[DFT (PBEsol)] MnPd₄ in I4/mmm, tetragonal: mean density of states in a window of roughly ±0.2 eV centred on E_F = 1.178 states/eV per atom, DOS spin polarization near E_F = 21.01 %, maximum site-projected spin moment = 3.733 μ_B
[DFT (PBEsol)] Sc₄Te₂Se in R-3m, rhombohedral, (0001) biaxial strain, ε = -3%: strain along the (0001) plane normal = 2.768 %